DFT results

| crystal | space group | case | functional | N↑ − N↓ summed over all C atoms [electrons] | N↑ − N↓ summed over all Cu atoms [electrons] | N↑ − N↓ summed over all Si atoms [electrons] |
|---|---|---|---|---|---|---|
| 4H-SiC | P63mc | Cu on Si's site, 4H polytype, charge 0, spin 3/2, on the hexagonal site of Si, about C3v symmetry | r2SCAN on HSE06 geometries | 2.14 | 0.70 | 0.17 |